Simulation summary

| Formula | Symmetry | Functional | Calculated excess of the smallest direct bandgap over the fundamental bandgap at the DD-RSH-CAM level [eV] |
|---|---|---|---|
| boron nitride | Fmm2 | DD-RSH-CAM | 1.39 |
| CdSnF6 | R-3 | DD-RSH-CAM with spin-orbit coupling | 0.00 |
| Na6Hf2O7 | P-1 | DD-RSH-CAM with spin-orbit coupling | 0.02 |
| gallium germanium telluride | R-3m | DD-RSH-CAM with spin-orbit coupling | 0.04 |
| Ag2InGaTe2Se2 | C2 | DD-RSH-CAM with spin-orbit coupling | 0.00 |
| chalcopyrite copper aluminum sulfide | I-42d | DD-RSH-CAM with spin-orbit coupling | 0.00 |
| chalcopyrite lithium indium telluride | I-42d | DD-RSH-CAM with spin-orbit coupling | 0.00 |
| Ca2BiF | P2_1/c | DD-RSH-CAM with spin-orbit coupling | 0.00 |